DFT results

HSE06 run on monoclinic TiSi2O6 (C2, No. 5) finished: theoretical direct band gap = 6.084 eV